Simulation summary

Crystal & Space group & Case & Method & Remark & Result \\
\hline
Cs3Fe2F9 & P63/mmc & - & r2SCAN+U & - & constant-volume specific heat capacity at 298 K 0.451 J/(g K) \\
AlPoBr & P2$_{1}$/c & - & r2SCAN+rVV10 & - & maximum phonon frequency 410 cm^-1; maximum ω$_{LO}$(Γ) 410 cm^-1; average phonon frequency 150 cm^-1; Debye temperature Θ$_{D}$ based on the mean phonon frequency ⟨ω⟩ 288 K; maximum phonon gap width Δω$_{max}$ 93 cm^-1; ZPE 27.9 meV per atom \\
In$_{2}$S$_{3}$ (indium sulfide) & Imm2 & CB electrons & HSE06 + spin-orbit coupling & - & S (600 K, doping 1e+18 cm⁻³) -391 μV/K; S (600 K, doping 1e+19 cm⁻³) -202 μV/K; S (600 K, doping 1e+20 cm⁻³) -67 μV/K \\
Sr5Au2O8 & I4/mmm & - & r2SCAN meta-GGA & - & Sr RMS displacement per axis at 0 K 0.041 Å; Au RMS displacement per axis at 0 K 0.029 Å; O RMS displacement per axis at 0 K 0.058 Å \\
La$_{2}$ZnTi$_{2}$O$_{8}$ & P$\bar{4}$m2 & temp. 600 K & r2SCAN meta-GGA & - & a-axis lattice thermal conductivity of a single 100 nm grain 3.4 W/(m K); κ$_{L}$ along b in a single 100 nm grain 3.4 W/(m K); phonon thermal conductivity in the c direction inside one 100 nm grain 1.6 W/(m K) \\
InWO$_{4}$ & Cmmm & - & r2SCAN+U & - & pressure shift rate of the highest-frequency vibrational mode 5.4 cm-1/GPa; Grüneisen parameter of the highest-frequency mode 1.36; smallest Gruneisen parameter of phonon modes at 50 cm-1 and above -5.8; B 209 GPa \\
Na2SnTeO6 & P21/c & - & r2SCAN meta-GGA & - & constant-volume specific heat capacity at 298 K 0.496 J/(g K) \\
CaCu$_{3}$O$_{4}$ & Cmmm & - & r2SCAN and HSE06 & - & highest polar longitudinal optical phonon frequency 702 cm^-1 \\
SrTa$_{4}$O$_{11}$ & P6$_{3}$22 & - & r2SCAN meta-GGA & - & specific heat capacity at 300 K 0.307 J/(g K) \\
HgCd$_{2}$Te$_{3}$ & Cmc2$_{1}$ & - & r2SCAN + spin-orbit coupling & The undoped crystal's own electrons and holes change the coefficient by 10 μV/K or more up to 10¹⁸ per cm³ at 600 K and up to 10¹⁹ at 900 K, and the second set's often at heavier doping and lower temperature too. Those values, of which some even have their sign reversed, hang on the gap, and on giving electrons and holes the same relaxation time. r2SCAN usually makes a gap too narrow. HSE06 gives these bands a gap of 0.76 eV & thermopower S (undoped, a direction, 300 K) -573 μV/K; thermopower S (undoped, a direction, 600 K) -299 μV/K; thermopower S (undoped, a direction, 900 K) -201 μV/K; Seebeck coefficient S$_{b}$ of the undoped material at 300 K -576 μV/K; Seebeck coefficient S$_{b}$ of the undoped material at 600 K -300 μV/K; Seebeck coefficient S$_{b}$ of the undoped material at 900 K -202 μV/K \\
BaMg4Si3 & P4/mmm & - & r2SCAN + spin-orbit coupling & The undoped crystal's own electrons and holes change the coefficient by 10 μV/K or more up to 10²¹ per cm³ at 300 K, up to 10²¹ at 600 K and up to 10²¹ at 900 K, and the second set's often at heavier doping and lower temperature too. Those values hang on the overlap, and on giving electrons and holes the same relaxation time. r2SCAN can close a real gap. HSE06 gives these bands no gap & ratio of electrical conductivity to relaxation time at 300 K without doping 35 ×10¹⁸ per Ω m s; ratio of electrical conductivity to relaxation time at 600 K without doping 39 ×10¹⁸ per Ω m s; ratio of electrical conductivity to relaxation time at 900 K without doping 45 ×10¹⁸ per Ω m s \\
La$_{2}$AuAs$_{2}$O & C2/m & - & r2SCAN + spin-orbit coupling & The undoped crystal's own electrons and holes change the coefficient by 10 μV/K or more up to 10¹⁹ per cm³ at 300 K, up to 10²⁰ at 600 K and up to 10²⁰ at 900 K, and the second set's often at heavier doping and lower temperature too. Those values, of which some even have their sign reversed, hang on the gap, and on giving electrons and holes the same relaxation time. r2SCAN usually makes a gap too narrow. HSE06 gives these bands a gap of 0.27 eV & 300 K undoped thermopower along the axis of third-highest σ -201 μV/K; 600 K undoped thermopower along the axis of third-highest σ -214 μV/K; 900 K undoped thermopower along the axis of third-highest σ -222 μV/K \\